{"formula": "rock-salt InSe", "sg": "Fm-3m", "xc": "r²SCAN", "formation energy [eV/atom]": -0.55, "measured": "InSe (phase not stated): formation enthalpy = -28 kcal/mol, or -0.607 eV/atom (298 K)"}
{"formula": "KNaPo", "sg": "P4/nmm", "xc": "PET-MAD-S 1.6 (machine-learned potential)", "formation energy [eV/atom]": -1.09}
{"formula": "V-Pd-Ir-Pt compound VPdIr₂Pt₂", "sg": "Cm", "case": "(2+2) SL", "xc": "GGA-PBEsol", "formation energy [eV/atom]": -0.22}
{"formula": "Ba-Ag-Pd compound BaAg₂Pd", "sg": "Cmcm", "xc": "GGA-PBEsol", "formation energy [eV/atom]": -0.26}
{"formula": "GeO₃Sr", "sg": "Pm-3m", "xc": "BEEF-vdW", "formation energy [eV/atom]": -2.23}
{"formula": "CoCu₆IrNiPt", "sg": "P1", "case": "(2+2) SL", "xc": "r²SCAN", "remark": "doubtful: it includes the strain energy of another functional's geometry", "formation energy [eV/atom]": 0.00}
{"formula": "Co-Rh compound Co₄Rh", "sg": "I4/m", "xc": "r²SCAN", "formation energy [eV/atom]": -0.01}
{"formula": "strontium magnesium indium oxide SrMg₂InO", "sg": "P4/mmm", "xc": "GGA-PBEsol", "formation energy [eV/atom]": -1.04}
{"formula": "Y-Sc-Au-Cd compound YScAu₂Cd₂", "sg": "P4/mmm", "case": "(3+3) SL", "xc": "r²SCAN", "formation energy [eV/atom]": -0.57}
{"formula": "Al₂CLu₆O", "sg": "P4/mmm", "case": "(1+1) SL", "xc": "r²SCAN", "formation energy [eV/atom]": -1.02}
{"formula": "ordered Ta₀.₅Nb₀.₅SeS", "sg": "Cm", "case": "(1+1) SL", "xc": "rVV10", "formation energy [eV/atom]": -0.94}
{"formula": "Cr-Fe-Co-Ru compound CrFeCoRu", "sg": "I-4m2", "case": "(1+1) SL", "xc": "r²SCAN", "remark": "doubtful", "formation energy [eV/atom]": 0.11}
{"formula": "GaKOS", "sg": "Pmm2", "xc": "r²SCAN", "formation energy [eV/atom]": -1.39}
{"formula": "vanadium molybdenum silicide V₃Mo₃Si₂", "sg": "R32", "case": "(1+1) SL", "xc": "r²SCAN", "formation energy [eV/atom]": -0.52}
{"formula": "HfNbSSeTe₂", "sg": "P3m1", "case": "(1+1) SL", "xc": "HSE", "remark": "doubtful: it includes the strain energy of another functional's geometry", "formation energy [eV/atom]": -0.97}
{"formula": "ZrTiIr4Cu2", "sg": "P4/mmm", "case": "2 + 2 superlattice", "xc": "MS-PBEl", "remark": "doubtful: it includes the strain energy of another functional's geometry", "formation energy [eV/atom]": -0.53}